Yb4Ge3Si [Pmm2]; r2SCAN meta-GGA; plasma frequency: 2.71 eV; rms Fermi velocity: 2.65 ×10⁵ m/s; resistivity times mean free path: 19.1 ×10⁻¹⁶ Ω m²; lowest plasma frequency: 2.30 eV; highest plasma frequency: 3.32 eV; resistivity times mean free path along best axis: 13.3 ×10⁻¹⁶ Ω m²
Sr3Cu4Sb4 [Immm]; r2SCAN meta-GGA; plasma frequency: 2.30 eV; rms Fermi velocity: 5.70 ×10⁵ m/s; resistivity times mean free path: 55.9 ×10⁻¹⁶ Ω m²; lowest plasma frequency: 0.70 eV; highest plasma frequency: 3.01 eV; resistivity times mean free path along best axis: 35.3 ×10⁻¹⁶ Ω m²
SrSn3Sb4 [Pnma]; r2SCAN+rVV10; plasma frequency: 0.50 eV; rms Fermi velocity: 3.54 ×10⁵ m/s; resistivity times mean free path: 765 ×10⁻¹⁶ Ω m²; lowest plasma frequency: 0.34 eV; highest plasma frequency: 0.58 eV; resistivity times mean free path along best axis: 579 ×10⁻¹⁶ Ω m²
La2Ni4ZnGe3 [P-4m2]; r2SCAN meta-GGA; plasma frequency: 3.78 eV; rms Fermi velocity: 4.14 ×10⁵ m/s; resistivity times mean free path: 14.9 ×10⁻¹⁶ Ω m²; lowest plasma frequency: 2.97 eV; highest plasma frequency: 4.13 eV; resistivity times mean free path along best axis: 12.4 ×10⁻¹⁶ Ω m²
Ni3Pd3Se8 [R-3m]; r2SCAN meta-GGA; plasma frequency: 2.82 eV; rms Fermi velocity: 3.34 ×10⁵ m/s; resistivity times mean free path: 22.5 ×10⁻¹⁶ Ω m²; lowest plasma frequency: 2.81 eV; highest plasma frequency: 2.83 eV; resistivity times mean free path along best axis: 21.7 ×10⁻¹⁶ Ω m²
La4SnBiN [Cmcm]; r2SCAN+rVV10; plasma frequency: 2.11 eV; rms Fermi velocity: 3.32 ×10⁵ m/s; resistivity times mean free path: 38.4 ×10⁻¹⁶ Ω m²; lowest plasma frequency: 1.47 eV; highest plasma frequency: 2.39 eV; resistivity times mean free path along best axis: 30.4 ×10⁻¹⁶ Ω m²
Ti8Ga4CN3 [P-3m1]; r2SCAN meta-GGA; plasma frequency: 3.00 eV; rms Fermi velocity: 3.26 ×10⁵ m/s; resistivity times mean free path: 20.6 ×10⁻¹⁶ Ω m²; lowest plasma frequency: 2.46 eV; highest plasma frequency: 3.24 eV; resistivity times mean free path along best axis: 17.6 ×10⁻¹⁶ Ω m²
Au2NiAl [P4mm]; r2SCAN meta-GGA; plasma frequency: 6.53 eV; rms Fermi velocity: 8.40 ×10⁵ m/s; resistivity times mean free path: 9.88 ×10⁻¹⁶ Ω m²; lowest plasma frequency: 6.47 eV; highest plasma frequency: 6.56 eV; resistivity times mean free path along best axis: 9.56 ×10⁻¹⁶ Ω m²
Y4ScRh5 [P4/mmm]; r2SCAN meta-GGA; plasma frequency: 4.32 eV; rms Fermi velocity: 5.72 ×10⁵ m/s; resistivity times mean free path: 16.5 ×10⁻¹⁶ Ω m²; lowest plasma frequency: 4.17 eV; highest plasma frequency: 4.61 eV; resistivity times mean free path along best axis: 15.3 ×10⁻¹⁶ Ω m²
BaPuO2 [R-3m]; r2SCAN+U; plasma frequency: 3.33 eV; rms Fermi velocity: 4.93 ×10⁵ m/s; resistivity times mean free path: 22.8 ×10⁻¹⁶ Ω m²; lowest plasma frequency: 2.43 eV; highest plasma frequency: 3.70 eV; resistivity times mean free path along best axis: 18.9 ×10⁻¹⁶ Ω m²
PdAl6Si2 [P-62m]; r2SCAN meta-GGA; plasma frequency: 5.70 eV; rms Fermi velocity: 8.64 ×10⁵ m/s; resistivity times mean free path: 14.8 ×10⁻¹⁶ Ω m²; lowest plasma frequency: 4.65 eV; highest plasma frequency: 7.37 eV; resistivity times mean free path along best axis: 9.82 ×10⁻¹⁶ Ω m²
ZrFeCoSn [F-43m]; r2SCAN meta-GGA; plasma frequency: 3.40 eV; rms Fermi velocity: 4.47 ×10⁵ m/s; resistivity times mean free path: 20.4 ×10⁻¹⁶ Ω m²